PBEsol predicts that Al<sub>10</sub>As<sub>5</sub>P<sub>3</sub>Sb<sub>2</sub> in Pm, #6 has a mean atomic volume of 18.5 Å³ per atom.
WC gives In<sub>5</sub>P<sub>2</sub>AsSb<sub>2</sub> in Cm, #8 a calculated HOMO-LUMO gap of 0.000 eV.
PBEsol gives a (001) slab of scandium bismuth oxide (Sc<sub>2</sub>BiO) in P4/nmm, #129 (thickness t = 8.3 Å) a surface energy of 0.59 J/m^2.
PBEsol gives a P<sub>Se</sub> center in Na<sub>3</sub>NbS<sub>2</sub>Se<sub>2</sub> in Fmm2, #42 (1/8 substitution) an a-axis length of 9.481 Å, a b of 10.83 Å, a lattice constant c of 7.333 Å, a ⟨d<sub>NN</sub>⟩ at the dopant site of 2.346 Å and a lattice volume change on a per-atom basis of -0.925 %.
r2SCAN gives Mg<sub>2</sub>In<sub>2</sub>La<sub>2</sub>PtLi in P1, #1 a density of 6.579 g/cm3, a mean nearest-neighbour (NN) spacing of 2.806 Å, an average distance from Mg to its 12 nearest neighbors of 3.236 Å and an average distance from In to its 12 nearest neighbors of 3.235 Å.
MACE-MPA-0 (machine-learned potential) gives C substituting for N (site 3 of 6) in Hf2Zr2N3 in Cm (1 in 18) an energy of substitution of 1.34 eV.
rVV10 gives a (100) slab of neptunium palladium silicide (NpPd<sub>2</sub>Si<sub>2</sub>) in I4/mmm, #139 (thickness t = 6.0 Å) (remark: not the ground state) a workfunction of 4.22 eV.
MS2 gives Ag<sub>9</sub>In<sub>5</sub> intermetallic in P3m1, #156 (remark: doubtful: it includes the strain energy of another functional's geometry) a ΔH<sub>f</sub> of 0.06 eV per atom.
PBEsol gives Re substituting for Mo (8-fold site) in Mo5Ge3C in P63/mcm (1 in 20) a mean density of states in a window of roughly ±0.4 eV centred on E<sub>F</sub> of 0.714 states/eV per atom.
vdW-DF3-opt2 gives Au<sub>3</sub>AgIn<sub>5</sub> intermetallic in I-4m2, #119 (remark: doubtful: it includes the strain energy of another functional's geometry) a ΔH<sub>f</sub> of -0.17 eV per atom.
r2SCAN predicts that Ti substituting for Al in chalcopyrite CuAlS2 in I-42d (1 in 8) has an a-axis length of 5.291 Å, a lattice constant c of 10.59 Å, an average of the 4 shortest interatomic distances from the doping site of 2.361 Å and a lattice volume change on a per-atom basis of 0.867 %.
optB86b-vdW gives a 2D sheet of vanadium manganese bromide (V<sub>2</sub>MnBr<sub>6</sub>) in C2/m, #12 (2-layer slab) (remark: not the ground state) an ionization potential (IP) of 4.73 eV.
PET-OMat-S (machine-learned potential) predicts that the (11-20) surface of Zr2Ni3Sn2 in R3m (10.9 Å film) has a surface energy of 1.49 J/m^2.
r2SCAN predicts that a (001) slab of Mg<sub>5</sub>Pt<sub>6</sub>Al intermetallic in Immm, #71 (thickness t = 18.7 Å) has a workfunction of 4.16 eV.
OFR2 gives a P<sub>N</sub> center (site 3 of 4) in NbW<sub>4</sub>CN<sub>4</sub> in P3m1, #156 (with 8.33% phosphorus) a mean density of states in a window of roughly ±0.4 eV centred on E<sub>F</sub> of 0.403 states/eV per atom.
PET-MAD-S 1.6 (machine-learned potential) predicts that WPd9Zn2 in P4/mmm has an elastic stiffness coefficient c<sub>44</sub> of 85.90 GPa and a Voigt-Reuss-Hill Poisson ratio ν<sub>VRH</sub> of 0.312.
r2SCAN gives AgTaSe<sub>2</sub>S in Cmc2<sub>1</sub>, #36 an average distance from Se to its 4 nearest neighbors of 2.672 Å.
rev-vdW-DF2 gives a neutral V<sub>Al</sub> center in Ca<sub>2</sub>Rh<sub>3</sub>Al intermetallic in R-3m, #166 (24-atom cell, μ<sub>i</sub> = μ<sub>i</sub>(pure element)) (remark: doubtful: it includes the strain energy of another functional's geometry) a defect formation enthalpy ΔH<sub>f</sub> of 3.08 eV.
HSE06 gives a (010) slab of scandium niobium boride (ScNb<sub>2</sub>B<sub>4</sub>) in Immm, #71 (thickness t = 8.4 Å) a workfunction of 4.24 eV.
r2SCAN gives a (001) slab of barium indium arsenide (BaInAs) in Pnma, #62 (thickness t = 9.5 Å) a calculated electronic band gap of 0.00 eV.
r²SCAN+D3(BJ) predicts that a B<sub>C</sub> center (site 3 of 3) in hafnium niobium carbide (Hf<sub>4</sub>NbC<sub>5</sub>) in R-3m, #166 (1/20 substitution) has a mean density of states in a window of roughly ±0.4 eV centred on E<sub>F</sub> of 0.189 states/eV per atom.
PBEsol gives Zr<sub>4</sub>CN in I4<sub>1</sub>md, #109 a compression modulus of 176 GPa.
PET-OMat-S (machine-learned potential) gives AuAg<sub>3</sub> intermetallic in Cmcm, #63 a mean atomic volume of 17.9 Å³ per atom.
HSE06 predicts that the (10-10) surface of MgYPd in P-62m (12.8 Å film) has a workfunction of 3.03 eV.
r2SCAN predicts that a neutral Ge vacancy (site 3 of 6) in Ge3Si in R3m (72-atom cell, Ge-rich) (remark: doubtful) has a defect formation enthalpy ΔH<sub>f</sub> of 2.93 eV.
mBEEF gives a neutral Cl vacancy (8-fold site) in Gd2NCl3 in Pbcn (24-atom cell, from the pure elements) (remark: doubtful: it includes the strain energy of another functional's geometry) a defect formation enthalpy ΔH<sub>f</sub> of 4.22 eV.
HSE06 predicts that a neutral Vac<sub>V</sub> center (site 1 of 4) in vanadium gallium carbide (V<sub>8</sub>GaC<sub>4</sub>) in P-1, #2 (26-atom simulation cell) has a mean density of states in a window of roughly ±0.4 eV centred on E<sub>F</sub> of 0.459 states/eV per atom.
r²SCAN+rVV10 gives SnPb<sub>6</sub>GeSe<sub>8</sub> in Cm, #8 an average distance from Ge to its 3 nearest neighbors of 2.543 Å and an average distance from Sn to its 3 nearest neighbors of 2.704 Å.
SevenNet-0 (machine-learned potential) gives BaAl<sub>4</sub>SeS<sub>6</sub> in P1, #1 (middle dopant pair) a pair binding energy (negative = bound) of -0.002 eV.
PBEsol gives a K<sub>La</sub> center (site 1 of 2) in cubic La<sub>2</sub>O<sub>3</sub> in Ia-3, #206 (1/16 substitution) an energy of substitution of 8.47 eV.
r2SCAN gives Hg substituting for Cd (3-fold site) in NaCd4As3 in R-3m (1 in 16) an energy of substitution of 0.43 eV.
rVV10 gives a Fe<sub>Ga</sub> center (site 1 of 6) in Ga<sub>6</sub>TeSe<sub>5</sub> in P3m1, #156 (1/18 substitution) (remark: doubtful: the moment doesn't fit the electron count, so bands are partly filled on this k-mesh) a total magnetic moment per cell of 4.153 μ_B and a largest atomic spin magnetic moment of 3.199 μ_B.